Computed values

Within OFR2, BaRh2Sn (Pmmn, No. 59) (remark: doubtful: it includes the strain energy of another functional's geometry) is found to have a heat of formation of -0.41 eV per atom.